| crystal | symmetry | system | functional | result |
|---|---|---|---|---|
| PbSn3Se4 | #221 | Pb_Se[0] defect (next to 6 Sn), supercell size: 32 atoms | GGA-PBEsol | mean outward NN displacement Δr around the defect 0.072 angstrom; largest displacement magnitude among host-lattice atoms 0.072 angstrom |
| Sn2Cs2Cl3Br3 | #38 | - | GGA-PBE | mass density 3.689 g/cm^3; average nearest-neighbour interatomic distance 2.963 angstrom; lattice parameter a 5.986 angstrom; b-axis lattice constant 11.36 angstrom; c-axis lattice parameter 11.24 angstrom; average nearest-neighbor distance around Sn (CN = 6) 2.931 angstrom |